Within ωB97M-V//ωB97X-D3(BJ), the gas-phase dissociation SiMe(NMe2)3⁺ → SiMe(NMe2)2 + NMe2⁺ (remark: not checked against measurements; a ground state's spin is unsure; the ion is taken intact, though it has a lower isomer) is found to have a D(0 K) of 5.81 eV.
the gas-phase dissociation MoO2(NEtMe)⁻ → MoO2⁻ + NEtMe was studied in ωB97M-V//ωB97X-D3(BJ) (remark: not checked against measurements), where its D(0 K) equals 3.37 eV.